DFT results

1. Hf4NiCuP2 (space group Pm): r2SCAN energy above hull 4 meV/atom
2. ZnRhMg₆Ba₂ (space group R3̄m, no. 166): r2SCAN energy above hull 44 meV/atom, cohesive energy 2.31 eV/atom, states at Fermi level 0.56 per eV per atom, unenhanced Sommerfeld coefficient 13.2 mJ/(mol K²), density 3.51 g/cm³
3. Rh₅NiCr₆ (space group Immm, no. 71): r2SCAN energy above hull 14 meV/atom
4. CrAsF (space group C2/m): r2SCAN+rVV10 energy above hull 268 meV/atom, cohesive energy 3.88 eV/atom, states at Fermi level 0.32 per eV per atom, unenhanced Sommerfeld coefficient 2.25 mJ/(mol K²), density 5.26 g/cm³